crystal; space group; system; method; remark; result
unmodified copper (111); -; ordered monolayer of the sulfonic acid C4H10O3S (R-SO3H → RSO3* + ½ H2, R = butyl), surface density 3.64 molecules per nm², 1 in each cell; optB88-vdW on rev-vdW-DF2 geometries; "this kind of calculation missed its lab check; such changes were mostly too negative; noisy by about 0.05 eV"; ΔΦ 0.04 eV
bcc Mo Σ5 (210)[001] symmetrical tilt grain boundary containing H; -; interstitial segregant, 1.13 atoms/nm² of boundary; LAK + Landauer transport; "the same calculation in r2SCAN missed its lab check on pure metals' clean boundaries; may not be converged"; "impurity-induced excess boundary resistance (resistance × area) 0.016 fΩ m²; resistance-area product 1.01 fΩ m²; mean electron reflection probability 54.0 %; areal Landauer conductance 0.5362 ×10¹⁵ S/m²"
gas-phase reaction SiH3Cl + HF → SiH2FCl + H2; -; -; transition-state theory on ωB97M-V//PBE0-D3(BJ); "not checked against measurements; the barrier from the reactants' complex may be much higher"; "log10 of the pseudo-first-order rate coefficient (s⁻¹) at 200 °C under 100 Pa of the co-reactant -9.3; log10 of the pseudo-first-order rate coefficient (s⁻¹) at 300 °C under 100 Pa of the co-reactant -7.1; log10 of the pseudo-first-order rate coefficient (s⁻¹) at 400 °C under 100 Pa of the co-reactant -5.5"
LiPtGa2; Fm-3m; -; r2SCAN; not checked against measurements; "e-ph coupling constant 0.503; λtr 0.495; logarithmic mean phonon energy, ω_log 10.9 meV"
bare (0001) face of alpha-phase Al₂O₃; -; etch step HF(g) → F (on 1 Al) + H (on 1 O) (HF splitting its H-F bond, starting over Al and O), surface unit cell of 1.37 nm²; r2SCAN+rVV10; not checked against measurements; energy change from the separated reactants to the product -2.45 eV
gaseous BMe2(OiPr); -; name: isopropoxydimethylborane; r2SCAN-D4//ωB97X-D3(BJ); not checked against measurements; "vertical ionization energy 9.61 eV; ionization energy (adiabatic) 8.99 eV"
bare amorphous InGaZnO4; -; "surface Ga atom (bonded to 4 O, and to N of the adsorbate; 1.7 Å below the adsorbate-free surface's top heavy atom) beside intact adsorbed ZrCp(NMe2)3, coverage 0.86 per nm²"; r2SCAN ΔSCF on r2SCAN+rVV10 geometries; "its lab check passed, but had no case like this; one small patch, and a learned potential made the glass; its calibration, in a metal, may not carry over; at best metastable, as a reacted form is lower"; binding energy Eb of the gallium 2p3/2 level with respect to the vacuum level of the surface without adsorbates (calibrated to one measured line) 1122.79 eV
In_i in a-C:H with 36 at.% H; -; +1 charge state, Fermi level at the middle of the gap, averaged over supercells using the most stable site in each; PBEsol on r2SCAN geometries; "not checked against measurements; the glass is a bond-switching model"; "incorporation energy with respect to bulk In 1.86 eV; solution energy relative to a free indium atom -0.87 eV"
Mo atom occupying an Ta site in amorphous Ni₅₀Ta₅₀; -; unweighted average over sites; PBEsol on r2SCAN geometries; "not checked against measurements; a learned potential made the glass; only 2 sites gave a value; sites were chosen for an easy hop of the host's atom"; "binding energy of the solute–V_Ta pair at neighbouring sites (positive = bound) -0.48 eV; Em into a neighbouring V_Ta 0.26 eV"
amorphous TiO2 with 4.1 OH per nm²; -; reaction O-H* + Ru(PhEt)(Et-chd) → O-Ru(PhEt)(Et-chd·H)* (Ru(PhEt)(Et-chd) = (1-ethyl-1,4-cyclohexadiene)(ethylbenzene)ruthenium), 1.46 nm² cell, gas at 10 Pa; transition-state theory on optB88-vdW//r2SCAN+rVV10; "r2SCAN+rVV10 missed its lab check on sticking probabilities; a higher saddle may lie on the way; a lower path may exist; one patch of a glass that a learned potential made; the saddle covers only part of the step"; log10 of the back-reaction rate constant in s⁻¹ at 250 °C 5.6
entrance-channel complex of the gas-phase MoF₆ + Si(NH₂)(OSiH₃)₃ → Mo(NHSi(OSiH₃)₃)F₅ + HF reaction; -; "singlet; second reactant: a molecular model of an amino group on oxide; surface modeled: silicon oxynitride"; ωB97X-D3(BJ); -; "r_H–F (bond formed during the reaction) 2.28 Å; H-F MBO (bond formed on reaction) 0.00"
elementary step SiClI* → SiI* + Cl* on Si-terminated MoSi₂(101̄1) (hexagonal phase); -; -; harmonic transition-state theory on rev-vdW-DF2; "this method missed its lab check on barriers; the surface itself rearranges"; "log10 of the forward rate constant in s⁻¹ at 200 °C 9.4; log10 of the forward rate constant in s⁻¹ at 300 °C 9.9; log10 of the forward rate constant in s⁻¹ at 400 °C 10.3"
SiCl₄ adsorbate on a clean NiO(100) substrate; -; non-dissociative adsorption, θ = 0.73 nm⁻²; r2SCAN+rVV10; "not checked against measurements; no Hubbard U"; adsorbate binding energy Eb (more negative = stronger binding) -1.87 eV
bare W(110) slab; -; "H2 adsorbed on a full inhibitor layer of aniline (bound by aniline → C6H6N* + ½ H2; 2.0 per nm²), surface cell area 1.48 nm², p = 10 Pa"; transition-state theory on rev-vdW-DF2//r2SCAN+rVV10; "r2SCAN+rVV10 missed its lab check on layers' densities and losses; includes a rearrangement of the surface; the adsorbed molecule has a nearly broken bond"; log₁₀ of the equilibrium fractional surface coverage of the undissociated molecule at 250 °C, reactions excluded -8.4
gaseous TaCl4⁻; -; triplet, anion of: tantalum tetrachloride; r2SCAN-D4//ωB97X-D3(BJ); "the singlet is spin-contaminated, so the true gap may differ much; a ground state's spin is unsure"; ΔE(triplet → singlet) excluding zero-point energy 0.05 eV
the gas-phase reaction SnCl2(NH2Me) → SnCl2 + MeNH2; -; -; ωB97M-V//PBE0-D3(BJ); not checked against measurements; "bond dissociation enthalpy, ΔH_298 104.6 kJ mol⁻¹; ΔG_rxn at 298 K and 1 bar 60 kJ mol⁻¹; ΔG_rxn at 500 K and 1 bar 28 kJ mol⁻¹; ΔG_rxn at 700 K and 1 bar -3 kJ mol⁻¹"